Formula	Space group	System	Method	Average DOS within approximately ±0.4 eV of the Fermi level [states/eV per atom]
RhPtO4	Cmmm	neutral Rh-on-Pt antisite, 24-atom cell	PBE	0.563